Simulation summary

Q: What does r2SCAN ΔSCF on r2SCAN+rVV10 geometries give for a surface O atom (bonded to 3 Al, and to Co of the adsorbate; 0.1 Å below the adsorbate-free surface's top heavy atom) beside the adsorbed product of the step CCTBA → CO* + C11H10Co2O5* (CCTBA dissociates at its Co-C bond) on bare α-Al₂O₃ (0001) substrate (coverage 0.73 per nm²) (remark: its lab check passed, but had no case like this; the product may have lower forms)?
A: The BE(O 1s) relative to E_vac of the surface prior to adsorption (single-line experimental calibration) is 535.25 eV, the O 1s BE shift from the substrate signal is -0.09 eV, the initial-state component of the O 1s binding energy shift with respect to the substrate line is 0.10 eV and the ΔBE_final(O 1s) vs. substrate peak is -0.19 eV.

Task: estimate the DD-PBE0 on HSE06 geometries result for a substitutional Y atom in diamond (C) (charge +2, spin 3/2, about C3v symmetry) (remark: such values missed their lab check; the ground state is unsure; not corrected for spin contamination).
Answer: spin-spin contribution to the zero-field splitting D 1786 MHz and unsigned ZFS E value (electron spin dipolar term only) 0.00 MHz

Q: What does r2SCAN with semicore states give for an In atom (bonded to 6 O at 2.10 to 2.33 Å) in a-In-Ga-O (cation ratio In:Ga = 2:1) (defect-free, quenched sample 6) (remark: such values missed their lab check, which had only other elements; a learned potential made the glass)?
A: The ¹¹⁵In quadrupolar coupling constant C_Q is 157 MHz.

Task: estimate the HISS result for the complex formed by Cu incorporated on the Zn sublattice and a Zn monovacancy in wurtzite ZnO (P6₃mc, hexagonal) (net spin 3 μB at charge 0 and 2 μB at charge -1) (remark: such values missed their lab check).
Answer: reorganization energy in charge state 0, from the optimized geometry of charge state -1 0.92 eV, S_HR in charge state 0, from the geometry of charge state -1 29, effective phonon frequency ħΩ for charge state 0 in the 0/-1 configuration coordinate diagram 27 meV, reorganization energy in charge state -1, from the optimized geometry of charge state 0 1.08 eV, S_HR in charge state -1, from the geometry of charge state 0 30 and effective phonon frequency ħΩ for charge state -1 in the 0/-1 configuration coordinate diagram 33 meV

Task: estimate the ωB97X-D3(BJ) result for gaseous Rh(OOH)(PF3)2.
Answer: dipole moment μ 2.00 D

Task: estimate the r²SCAN result for β-Ga2O3 (C2/m) with I on 5.56% of the O sites (3.2×10²¹ cm⁻³) (periodic array of neutral dopants, site beside 3 Ga (1 of them tetrahedral), at the undoped r2SCAN lattice, no spin-orbit coupling) (remark: not checked against measurements; the valence band edge is ill-defined).
Answer: calculated average energy of the next-to-lowest dopant band within the band gap, referenced to the valence-band maximum 0.54 eV, calculated onset of the second-lowest impurity band in the band gap above the VBM 0.36 eV, calculated top of the second-lowest impurity-state band lying in the gap relative to the valence band maximum 0.85 eV, filling of the second-lowest dopant-induced band in the gap 100 %, fraction on the iodine atom of the second-lowest impurity band in the gap 37 % and I-neighbor weight of the next-to-lowest impurity band in the gap 5 %

Task: estimate the HSE06 on r2SCAN+rVV10 geometries result for polar orthorhombic (Pca21) HfO2 with La on 3.12% of the cation sites, Y on 3.12% of the cation sites and compensating vacancies on 1.56% of the O sites (stress-free, one quasi-random Hf30LaYO63 cell, uniform polarization reversal with the polar and spacer layers swapping roles) (remark: not checked against measurements; may be too low, as this method's own top may lie elsewhere; another path to the same state is lower).
Answer: polarization switching barrier 48.8 meV per formula unit

Q: What does harmonic transition-state theory on r2SCAN+rVV10//rev-vdW-DF2 give for the elementary step WF₆* + Zn* → WF₅* + ZnF* on W(110) (remark: the same calculation in rev-vdW-DF2 missed its lab check on barriers; only an estimate, as no saddle converged; further bonds break past the saddle)?
A: The log10 of the reverse rate constant in s⁻¹ at 300 °C, per site at unit coverages is -3.5.

Task: estimate the HSE06 ΔSCF on r2SCAN geometries result for a-In-Zn-O (cation ratio In:Zn = 2:1) (defect-free, quenched sample 5) (remark: such values missed their lab check; a learned potential made the glass).
Answer: offset of the average oxygen 1s minus indium 3d binding-energy difference from the crystalline In₂O₃ value -0.13 eV and offset of the average oxygen 1s minus zinc 2p binding-energy difference from the crystalline ZnO value -0.57 eV

Q: What does LAK on r2SCAN geometries give for GaAlAs₂ (space group P-4m2) in which Be replaces 3.12% of the Al atoms (3.4×10²⁰ cm⁻³) (ordered alloy, periodic array of neutral dopants, at the undoped r2SCAN lattice, no spin-orbit coupling) (remark: not checked against measurements)?
A: The ratio of free-hole concentration to dopant concentration is 1.

Task: estimate the r2SCAN+rVV10 result for one adsorbed F atom on the bare (110) surface of RuO₂ (remark: not checked against measurements; the slab's magnetism may be an artefact).
Answer: atomic adsorption energy with respect to the isolated atom (negative means binding) -4.051 eV

Task: estimate the HSE06 result for Fe on Ti's site in anatase TiO2 (I41/amd) (net spin 3 μB at charge +1 and 4 μB at charge 0) (remark: the same atoms are lower as another defect; the host also self-traps holes; such barriers missed their lab check, and real ones can be far lower).
Answer: classical activation energy for hole capture at charge 0, from the CC diagram 0.00 eV and Marcus hole-capture barrier, q = 0 0.00 eV

Q: What does HSE06 give for Tc incorporated on the Si sublattice in quartz (SiO₂) (P3₂21, trigonal) (net spin 3 μB at charge 0 and 4 μB at charge -1)?
A: The ε(0/-) − E_v is 4.98 eV and the E_c − ε(0/-) is 2.84 eV.

Task: estimate the rev-vdW-DF2 result for NH₂NH adsorbed on Ru(10-15) with a precoverage of 5.9 C₂H₅ nm⁻² (1.35 nm² cell) (remark: the layer rearranges into a higher form than its reference, and a lower one may exist; the layer has a lower arrangement that the search missed; the search may have missed a lower arrangement of the layer).
Answer: smallest bond length between N of the adsorbate and Ru of the surface 2.04 angstrom, maximum N-H bond length within the adsorbate 1.04 angstrom and intra-adsorbate N–N bond length 1.45 angstrom

Q: What does LAK on r2SCAN geometries give for an O atom (bonded to 1 In and 2 Ga; 3.16 Å from the defect) at an O vacancy (charge 0; the missing O was bonded to 2 In and 1 Ga; nearest metals Ga at 1.4 Å, In at 2.1 Å, In at 2.5 Å, Ga at 2.9 Å and Ga at 3.3 Å) in a-In-Ga-O (cation ratio In:Ga = 1:2) (remark: such values missed their lab check; a learned potential made the glass)?
A: The ¹⁷O quadrupolar coupling constant C_Q is 5.37 MHz.

Task: estimate the HSE06 result for the complex formed by Sr incorporated on the Hf sublattice and Ta incorporated on the Hf sublattice in ZrHfO₄ (Pc, monoclinic) (polar orthorhombic phase, Hf and Zr in alternate (001) planes, charge -2, spin 1/2, about C1 symmetry, nucleus: Zr with 7 O at 2.07 to 2.23 Å, 3.44 Å from the atom with the most spin).
Answer: spin-up minus spin-down electron count in the atom's Voronoi cell 0.011 electrons, l = 0 projected spin population in the atom's PAW sphere 0.003 electrons and integrated d spin density inside the atomic PAW sphere 0.008 electrons

Task: estimate the DD-RSH-CAM result for Ce incorporated on the Al sublattice in Al₇GaN₈ (Cm, monoclinic) (an ordered alloy, on the 4b site with 4 N neighbours at a mean 1.89 Å) (remark: not checked against measurements).
Answer: free-to-bound emission linewidth at 300 K (hole capture in charge state 0) 0.66 eV

Q: What does PBEsol (partly with r2SCAN force constants) + T-matrix and Boltzmann transport give for W incorporated on the Ga sublattice in corundum-type Ga₂O₃ (charge +3, no free-carrier scattering, 1e20 defects/cm³, averaged over directions) (remark: the same calculation in r2SCAN missed its lab check on dopants that give free carriers; the defect's scattering is probably a little low)?
A: The κ_L at 200 K is 17.0 W/m·K, the κ_L at 400 K is 8.80 W/m·K and the κ_L at 600 K is 6.16 W/m·K.

Task: estimate the TASK on r2SCAN+rVV10 geometries result for an orthorhombic (Pca2_1) Hf₀.₅Zr₀.₅O₂(001) ferroelectric capacitor with Ti-terminated TiN(111) electrodes at zero bias (8 cation planes thick, ordered alloy, rock-salt TiN strained to fit the film, abrupt single-domain model, polarization counted from cubic fluorite, with Zr in place of all the outermost cations at its top interface, polarized away from the top interface) (remark: not checked against measurements; the film became distorted at an interface).
Answer: electric field in the film perpendicular to the interfaces (positive in the polarisation direction) -3.8 MV/cm

Task: estimate the r²SCAN result for the recoil ejection of HfBr from the surface of monoclinic HfO₂(-111), initially bare, with O replaced by 2 Br at 0.8 per nm² (kick along the outward normal to the group HfBr as a whole with ligands that it shared with its neighbours, which has 6 Hf-O and 1 Br-Hf bonds to the surface and whose Hf lies 2.67 Å below the highest atom, 1.31 nm² cell at 0 K) (remark: not checked against measurements).
Answer: energy cost of removing a neutral HfBr group with both fragment and surface held rigid 21.65 eV

Q: What does r2SCAN on HSE06 geometries give for a Co interstitial defect in zinc-blende GaAs (charge +1, spin 1, about Td symmetry, nucleus: Co with 4 Ga at 2.57 Å and 6 As at 2.83 Å, part of the defect and with the most spin) (remark: transition-metal guests' couplings missed their lab check; the orbital term is left out, and may be large; in a test radical the isotropic part was over 25% off the all-electron value)?
A: The isotropic HFC a_iso for cobalt-59 is -96.2 MHz and the ⁵⁹Co dipolar hyperfine term A_dip (A_∥ = A_iso + 2A_dip) is 0.00 MHz.

Q: What does r2SCAN on r2SCAN+rVV10 geometries give for one Ar atom in a-Y₂Si₂O₇ (at one cell's lowest site, centred 2.44 Å from the nearest atom of the undisturbed glass, closest contact Ar to O 2.68 Å) (remark: not checked against measurements; a learned potential made the glass)?
A: The ΔE_sol (free gas → dissolved state, negative if exothermic) is 0.87 eV.

Q: What does r2SCAN-D4//ωB97X-D3(BJ) give for the homogeneous gas reaction in which InH₂(CH₃) and BH₃ swap ligands to yield InH₃ and BH₂CH₃ (remark: not checked against measurements)?
A: The enthalpy of reaction at 298 K is -39.8 kJ mol⁻¹.

Task: estimate the ωB97M-V//ωB97X-D3(BJ) result for gaseous MgCp(OtBu) (name: (tert-butoxo)(cyclopentadienyl)magnesium) (remark: not checked against measurements; the ion is at best metastable).
Answer: adiabatic electron affinity (AEA) -0.04 eV and vertical detachment energy (VDE) of the anion 0.68 eV